## Cs3Rb2CuSb2 [R-3m], (11-20) facet, thickness t = 12.5 Å
WC results
remark: doubtful: it includes the strain energy of another functional's geometry
surface energy per unit area: 0.2 J/m2

## Ta12Cr [R-3m], (10-11) facet, thickness t = 9.2 Å
r2SCAN results
surface energy per unit area: 2.6 J/m2

## SrLaGaO4 [I4mm], (100) surface, 7.7 Å film
r2SCAN+D3(BJ)-ATM results
remark: doubtful: it includes the strain energy of another functional's geometry
surface energy per unit area: 1.3 J/m2

## CdSn3Te4 [P4/mmm], (110) facet, thickness t = 9.3 Å
HISS results
remark: doubtful: it includes the strain energy of another functional's geometry
surface energy per unit area: 0.2 J/m2